Computed values

An In atom (neighbours O at 2.02, 2.07, 2.12, 2.19 and 2.35 Å; nearest metal Zn at 3.11 Å; 3.92 Å from the defect) at an O vacancy (charge +1; the missing O was bonded to 1 In, 2 Ga and 1 Zn; nearest metals Ga at 1.9 Å, Ga at 2.1 Å, In at 2.3 Å, Zn at 2.5 Å and Ga at 2.9 Å) in amorphous InGaZnO4 of low density (4.75 g/cm³) was studied in LAK on r2SCAN geometries (remark: a learned potential made the glass; this form is never the stable one in HSE06), where its spin-up minus spin-down s-electron count in the atomic PAW sphere equals 0.004 electrons, its p-projected spin density integrated over the atomic PAW sphere equals 0.000 electrons and its d spin density integrated over the atom's PAW sphere equals 0.000 electrons.